Simulation summary

Task: estimate the DFT (r2SCAN) result for BaCo2SnN2 (space group P2_1/c).
Answer: net magnetization 0.00 μB per atom

Task: estimate the r2SCAN+rVV10 result for LaMg2MnP3 (space group P6_3/mmc).
Answer: atomic volume 22.9 Å³/atom

Q: What does DFT (r2SCAN) give for SrCrCoPdP3 (space group Pnma)?
A: The atomic volume is 16.1 Å³/atom.

Q: What does DFT (r2SCAN) give for Co3Cu2H3 (space group I4/mmm)?
A: The net magnetization is 0.00 μB per atom.

Task: estimate the DFT (r2SCAN) result for CuCoO2 delafossite.
Answer: formation enthalpy -1.11 eV atom⁻¹

Q: What does r2SCAN+U give for MnFeF6 (space group P2/c)?
A: The formation enthalpy is -2.68 eV atom⁻¹.

Task: estimate the DFT (r2SCAN) result for TaCoSi2 (space group Pnma).
Answer: atomic volume 12.8 Å³/atom

Q: What does DFT (r2SCAN) give for Nb2Mn3Ge (space group P63/mmc)?
A: The net magnetization is 0.00 μB per atom.

Task: estimate the DFT (r2SCAN) result for CaAg4O3 (space group P6_3/mmc).
Answer: ρ 7.55 g/cc, decomposition energy ΔE_d (compound minus competing phases) 108 meV per atom, cohesive energy per atom 3.59 eV atom⁻¹ and density of states at the Fermi energy 0.27 per eV per atom

Task: estimate the DFT (r2SCAN) result for Mn2Ni3Ga (space group Cmmm).
Answer: ρ 8.07 g/cc, decomposition energy ΔE_d (compound minus competing phases) 31 meV per atom, cohesive energy per atom 4.20 eV atom⁻¹ and density of states at the Fermi energy 0.34 per eV per atom

Q: What does DD-r2SCANH with spin-orbit coupling give for SrZrO3 (space group C2/c)?
A: The calculated band gap is 6.67 eV.

Task: estimate the r2SCAN+DMFT at 600 K with a fixed double counting result for Zr8CoPd6Au2Pb8 (space group P-42m) (double counting: fixed, bands: r2scan, kelvin: 600).
Answer: magnetic-ion contribution to the states at the poorer edge of the DMFT gap (0 if there is no gap or a wide band sets it) 0.00 %